Q: What does HSE06 give for a neutral missing P atom (v_P) in KBPO₄F in Cc (48-atom supercell)?
A: The average outward relaxation of the first-neighbor shell around the defect is -0.272 Å and the largest displacement of a host atom is 1.612 Å.

Task: estimate the r2SCAN+D3(BJ) result for a neutral S vacancy (site 5 of 6) in HfTaSnS6 in P3m1 (36-atom cell).
Answer: average outward relaxation of the first-neighbor shell around the defect 0.382 Å and largest displacement of a host atom 0.423 Å

Q: What does r2SCAN give for a neutral missing Pd atom (v_Pd) (site 4 of 5) in AlPd₁₂Mg₃ in P4/mmm (32-atom supercell)?
A: The average outward relaxation of the first-neighbor shell around the defect is -0.038 Å and the largest displacement of a host atom is 0.077 Å.

Q: What does r2SCAN give for neutral Ga on the P site (Ga_P) (site 1 of 3) in Ga₆InP₃Sb₄ in Cm (42-atom supercell)?
A: The average outward relaxation of the first-neighbor shell around the defect is 0.014 Å and the largest displacement of a host atom is 0.097 Å.

Q: What does r2SCAN+rVV10 give for neutral Te on the Mo site (Te_Mo) (site 3 of 3) in Mo₃TaSe₄Te₄ in Cm (24-atom supercell)?
A: The average outward relaxation of the first-neighbor shell around the defect is 0.256 Å and the largest displacement of a host atom is 0.489 Å.

Task: estimate the r2SCAN result for a neutral missing Ge atom (v_Ge) (next to 8 Ti and 2 W) in WTi₄Ge₃ in C2/c (32-atom supercell).
Answer: average outward relaxation of the first-neighbor shell around the defect -0.035 Å and largest displacement of a host atom 0.196 Å

Q: What does r2SCAN give for a neutral missing In atom (v_In) in In₂AuLa₃Mg₃ in P31m (27-atom supercell)?
A: The average outward relaxation of the first-neighbor shell around the defect is 0.013 Å and the largest displacement of a host atom is 0.121 Å.

Q: What does PBEsol give for a neutral missing Cr atom (v_Cr) (site 2 of 2) in AlInCr₄C₂ in P6̄m2 (32-atom supercell) (remark: doubtful)?
A: The average outward relaxation of the first-neighbor shell around the defect is -0.058 Å and the largest displacement of a host atom is 0.066 Å.

Task: estimate the r2SCAN result for a neutral Zn vacancy in La2Pd5Zn2 in P4/mmm (36-atom cell).
Answer: average outward relaxation of the first-neighbor shell around the defect -0.123 Å and largest displacement of a host atom 0.187 Å

Q: What does r2SCAN give for a neutral missing Al atom (v_Al) in SnAlMn₄C₂ in P6̄m2 (32-atom supercell) (remark: not the ground state)?
A: The average outward relaxation of the first-neighbor shell around the defect is 0.002 Å and the largest displacement of a host atom is 0.037 Å.

Q: What does PBEsol give for a neutral Ba vacancy in Ba2LaTi2O7 in I4/mmm (24-atom cell)?
A: The average outward relaxation of the first-neighbor shell around the defect is 0.046 Å and the largest displacement of a host atom is 0.318 Å.

Task: estimate the r2SCAN result for a neutral missing Zr atom (v_Zr) in ZrSc₃O in Pm3̄m (40-atom supercell).
Answer: average outward relaxation of the first-neighbor shell around the defect 0.038 Å and largest displacement of a host atom 0.099 Å

Task: estimate the r2SCAN result for a neutral Rb vacancy (next to 4 S and 2 Se) in Rb3TaS2Se2 in Fmm2 (32-atom cell).
Answer: average outward relaxation of the first-neighbor shell around the defect 0.075 Å and largest displacement of a host atom 0.213 Å

Q: What does r2SCAN give for a neutral missing Sb atom (v_Sb) (site 2 of 6) in GaInSb₂ in Pm (24-atom supercell)?
A: The average outward relaxation of the first-neighbor shell around the defect is -0.133 Å and the largest displacement of a host atom is 0.674 Å.

Task: estimate the r2SCAN result for a neutral missing W atom (v_W) (site 1 of 3) in MoW₇ in R3̄m (32-atom supercell).
Answer: average outward relaxation of the first-neighbor shell around the defect -0.025 Å and largest displacement of a host atom 0.027 Å

Task: estimate the r2SCAN result for a neutral Tl vacancy in Fr2NaTlF6 in Fm-3m (40-atom cell) (remark: doubtful: the cell's symmetry or starting geometry may have kept it from a lower structure).
Answer: average outward relaxation of the first-neighbor shell around the defect 0.182 Å and largest displacement of a host atom 0.208 Å

Q: What does r2SCAN give for neutral W on the Pd site (W_Pd) (site 1 of 5) in Sn₃Pd₁₂W in P4/mmm (32-atom supercell)?
A: The average outward relaxation of the first-neighbor shell around the defect is 0.012 Å and the largest displacement of a host atom is 0.039 Å.

Q: What does r2SCAN give for neutral Cu on the Ru site (Cu_Ru) in Zn₄Cu₃Ru in P4/mmm (32-atom supercell)?
A: The average outward relaxation of the first-neighbor shell around the defect is -0.014 Å and the largest displacement of a host atom is 0.048 Å.

Q: What does r2SCAN give for a neutral Ti-on-Pd antisite in TiNbPdZn in P4mm (32-atom cell)?
A: The average outward relaxation of the first-neighbor shell around the defect is 0.024 Å and the largest displacement of a host atom is 0.143 Å.

Q: What does r2SCAN give for a neutral B vacancy in AlBN2 in P-4m2 (32-atom cell) (remark: doubtful: the cell, or its vacuum, may be too small for this result)?
A: The average outward relaxation of the first-neighbor shell around the defect is 0.418 Å and the largest displacement of a host atom is 0.644 Å.

Task: estimate the r2SCAN result for a neutral missing Zr atom (v_Zr) (site 1 of 2) in WTa₂Zr₂C₅ in Cm (30-atom supercell).
Answer: average outward relaxation of the first-neighbor shell around the defect 0.063 Å and largest displacement of a host atom 0.227 Å

Q: What does r2SCAN give for a neutral missing La atom (v_La) in Mn₂LaSr₂O₇ in I4mm (48-atom supercell)?
A: The average outward relaxation of the first-neighbor shell around the defect is 0.162 Å and the largest displacement of a host atom is 0.261 Å.

Task: estimate the r2SCAN result for neutral Ge on the Nb site (Ge_Nb) in half-Heusler IrNbGe (24-atom supercell).
Answer: average outward relaxation of the first-neighbor shell around the defect -0.008 Å and largest displacement of a host atom 0.008 Å

Task: estimate the PBEsol result for a neutral missing O atom (v_O) (site 2 of 2) in GaNiLa₂O₆ in C2/m (40-atom supercell).
Answer: average outward relaxation of the first-neighbor shell around the defect -0.059 Å and largest displacement of a host atom 0.336 Å

Task: estimate the r2SCAN result for a neutral Co vacancy (next to 4 Co, 4 Rh and 4 W) in TiWRh3Co3 in P-4m2 (32-atom cell).
Answer: average outward relaxation of the first-neighbor shell around the defect -0.018 Å and largest displacement of a host atom 0.046 Å

Q: What does r2SCAN give for neutral Ta on the Mo site (Ta_Mo) in MoW₃Ta₂N₆ in P3m1 (48-atom supercell)?
A: The average outward relaxation of the first-neighbor shell around the defect is 0.054 Å and the largest displacement of a host atom is 0.138 Å.

Task: estimate the r2SCAN result for a neutral Al-on-Ga antisite in In3Ga2AlAs6 in Pmm2 (24-atom cell).
Answer: average outward relaxation of the first-neighbor shell around the defect -0.004 Å and largest displacement of a host atom 0.006 Å

Q: What does r2SCAN give for a neutral Zr vacancy in Zr2IrCo in R-3m (32-atom cell)?
A: The average outward relaxation of the first-neighbor shell around the defect is 0.129 Å and the largest displacement of a host atom is 0.161 Å.

Task: estimate the r2SCAN result for a neutral missing Sr atom (v_Sr) (8-fold site) in Ti₂Sr₂O₅ in P4/mmm (36-atom supercell).
Answer: average outward relaxation of the first-neighbor shell around the defect 0.073 Å and largest displacement of a host atom 0.074 Å

Task: estimate the r2SCAN result for a neutral Ag-on-Sc antisite in La2ScAg in P4mm (32-atom cell).
Answer: average outward relaxation of the first-neighbor shell around the defect -0.123 Å and largest displacement of a host atom 0.287 Å

Task: estimate the r2SCAN result for neutral P on the Ga site (P_Ga) (site 1 of 2) in AlGa₂InP₄ in Amm2 (32-atom supercell).
Answer: average outward relaxation of the first-neighbor shell around the defect 0.022 Å and largest displacement of a host atom 0.223 Å

Task: estimate the PBEsol result for neutral Au on the Si site (Au_Si) in AuLaSi in P6₃mc (24-atom supercell).
Answer: average outward relaxation of the first-neighbor shell around the defect 0.210 Å and largest displacement of a host atom 0.211 Å